Ga2GeS in I-42d; DFT-HSE06 (remark: doubtful); mh* (harmonic average over directions): 0.312 m_e
ordered YSc0.5In0.5N2 in Pmm2; DFT-PBEsol; mh* (harmonic average over directions): 0.365 m_e
BaCdOPo in P6_3mc; DFT-r2SCAN; mh* (harmonic average over directions): 0.260 m_e
Cs4Pb3GeSb4 in Cm; DFT-r2SCAN; mh* (harmonic average over directions): 0.293 m_e; energy of mixing ΔE_mix (reference states: CsGeSb and CsPbSb, both in space group P63mc): 13.89 meV per atom
ordered LiGaSe1.5S0.5 in C2; DFT-PBEsol; mh* (harmonic average over directions): 0.468 m_e; isotropic shear modulus μ (Hill approximation): 17.43 GPa; aggregate Young's modulus Y (VRH): 45.83 GPa; largest normal-mode wavenumber at the simulation cell's Brillouin-zone center: 377.7 cm^-1; median of the optical transition energies: 5.466 eV; energy of mixing ΔE_mix (reference states: LiGaS2 and LiGaSe2, both in space group I-42d): 1.989 meV per atom
dittmarite-type KH2MnPO5; DFT-PBEsol (remark: not the ground state; doubtful); mh* (harmonic average over directions): 2.436 m_e
SrPbSe2 in P4/mmm; vdW-DF3-opt2; mh* (harmonic average over directions): 0.152 m_e
ordered CdS0.2Se0.2Te0.6 in Cm; DFT-r2SCAN; mh* (harmonic average over directions): 0.442 m_e
Cs4PbGe3Sb4 in Cm; DFT-r2SCAN; mh* (harmonic average over directions): 0.243 m_e; energy of mixing ΔE_mix (reference states: CsGeSb and CsPbSb, both in space group P63mc): 15.31 meV per atom
NaLiReI6 in P312; rVV10 (remark: not the ground state; doubtful); mh* (harmonic average over directions): 1.225 m_e
ordered Cd0.25Hg0.5Zn0.25S in I-42m; r²SCAN+SOC; mh* (harmonic average over directions): 0.229 m_e
TiSiO4 in P6_3mc; PBEsol+U (remark: doubtful); mh* (harmonic average over directions): 1.806 m_e
Sr2Ca2S3O in Imm2; DFT-r2SCAN; mh* (harmonic average over directions): 0.857 m_e
ordered HgAl1.5Ga0.5Se2 in Cm; DFT-PBEsol (remark: doubtful); mh* (harmonic average over directions): 0.349 m_e
CsBi2F7 in Cmmm; OFR2; mh* (harmonic average over directions): 0.766 m_e
MgTaVO6 in Cm; PBEsol+U; mh* (harmonic average over directions): 2.186 m_e
Cs2SnBr2Cl2I2 in Fmmm; DFT (LDA) (remark: doubtful); mh* (harmonic average over directions): 1.041 m_e
ordered K0.5Rb0.5AgO2 in Amm2; AM05 (remark: doubtful); mh* (harmonic average over directions): 2.563 m_e
ZnAl2SiAs4 in I-42m; DFT-r2SCAN; mh* (harmonic average over directions): 0.259 m_e; isotropic shear modulus μ (Hill approximation): 46.38 GPa; aggregate Young's modulus Y (VRH): 115.7 GPa; C11: 119.0 GPa; C12: 53.79 GPa; C13: 55.87 GPa
MgBiS2Br in C2/m; rMS-RPBEl; mh* (harmonic average over directions): 1.596 m_e
CdSnPAs in I2_12_12_1; DFT-r2SCAN; mh* (harmonic average over directions): 0.080 m_e; isotropic shear modulus μ (Hill approximation): 28.49 GPa; aggregate Young's modulus Y (VRH): 73.77 GPa; Voigt-Reuss-Hill Poisson ratio ν_VRH: 0.294; polycrystalline longitudinal sound velocity: 4.335 km/s; speed of sound (shear waves, polycrystal): 2.340 km/s
Ga2Al2B2As5P in C2; DFT-r2SCAN; mh* (harmonic average over directions): 0.220 m_e; energy of mixing ΔE_mix (reference states: GaAlBP3 and GaAlBAs3, both in space group Imm2): 8.232 meV per atom
RaCa2As2 in P-3m1; r²SCAN+SOC; mh* (harmonic average over directions): 0.961 m_e
InGa2As2Sb in Cm; DFT-r2SCAN (remark: doubtful: the gap is so narrow that the bands may be inverted); mh* (harmonic average over directions): 0.053 m_e
Cd4HgTe5 in I-4m2; DFT-PBEsol; mh* (harmonic average over directions): 0.081 m_e; isotropic shear modulus μ (Hill approximation): 14.16 GPa; aggregate Young's modulus Y (VRH): 38.13 GPa; C11: 64.57 GPa; C12: 24.32 GPa
ordered SrPbSTe0.25Se0.75 in R3m; WC; mh* (harmonic average over directions): 0.387 m_e
BeZnTe2 in P3m1; DFT-PBEsol; mh* (harmonic average over directions): 0.301 m_e; isotropic shear modulus μ (Hill approximation): 30.12 GPa; aggregate Young's modulus Y (VRH): 76.29 GPa; C11: 95.41 GPa; C12: 35.86 GPa
ordered InTe0.5Se0.5 in Cm, atomically thin sheet, number of layers: 1; DFT (LDA); mh* (harmonic average over directions): 0.715 m_e
CaYAgS3 in P2_1/m; r²SCAN+SOC; mh* (harmonic average over directions): 0.583 m_e
ordered Mg0.5Zn0.25Cd0.25S in Cm; DFT-PBEsol; mh* (harmonic average over directions): 0.545 m_e; isotropic shear modulus μ (Hill approximation): 20.60 GPa; aggregate Young's modulus Y (VRH): 55.75 GPa; largest normal-mode wavenumber at the simulation cell's Brillouin-zone center: 356.6 cm^-1; Voigt-Reuss-Hill Poisson ratio ν_VRH: 0.353; polycrystalline longitudinal sound velocity: 5.229 km/s
KLi2AsBr6 in R-3; PBEsol+D3; mh* (harmonic average over directions): 2.186 m_e
LaBiO2Te in I4mm; DFT-PBEsol; mh* (harmonic average over directions): 0.538 m_e; isotropic shear modulus μ (Hill approximation): 33.71 GPa; aggregate Young's modulus Y (VRH): 87.73 GPa; C11: 151.7 GPa; C12: 52.06 GPa